CoPt2Ni (P4/mmm) by MS0 (remark: doubtful: the cell isn't fully relaxed) => volume per atom 13.1 Å³ per atom
Si2CN4 (Aea2), uniaxial strain ε = +1.2% along [100] by HSE06 => volume per atom 13.3 Å³ per atom